Computed values

[DFT-r2SCAN] wurtzite SiGe [P63mc], (11-20) surface, 9.8 Å film, hydrogen-capped: z_max − z_min of the non-H nuclei in the slab = 7.754 angstrom, closest contact distance among atoms other than hydrogen = 2.382 angstrom
[DFT-PBE] R8 Si(10-10) slab, 3.4 Å layer with hydrogen surface passivation: z_max − z_min of the non-H nuclei in the slab = 4.413 angstrom, closest contact distance among atoms other than hydrogen = 2.317 angstrom
[DFT-r2SCAN] lonsdaleite Ge(11-20) slab, 4.0 Å layer with hydrogen surface passivation: z_max − z_min of the non-H nuclei in the slab = 1.925 angstrom, closest contact distance among atoms other than hydrogen = 2.422 angstrom
[DFT-PBEsol] zincblende SiC(110) slab, 7.7 Å layer with hydrogen surface passivation: z_max − z_min of the non-H nuclei in the slab = 6.149 angstrom, closest contact distance among atoms other than hydrogen = 1.871 angstrom